{"compound": "β-KBH4(001) surface", "system": "9.8 Å thick layer", "method": "MS2", "remark": "doubtful: it includes the strain energy of another functional's geometry", "surface energy [J/m²]": 0.13}
{"compound": "SnO2", "space_group": "Pnma", "system": "neutral H interstitial, 48-atom cell", "method": "r2SCAN", "largest shift of a host atom [Å]": 0.187}
{"compound": "In4IrCa(001) surface", "space_group": "Pmma", "system": "14.9 Å thick layer", "method": "HSEsol", "remark": "doubtful", "density of states within about 0.2 eV of the Fermi level [states/eV per atom]": 0.443}
{"compound": "Al2NiTi(001) surface", "space_group": "Cmcm", "system": "6.2 Å thick layer", "method": "r2SCAN", "surface energy [J/m²]": 2.35}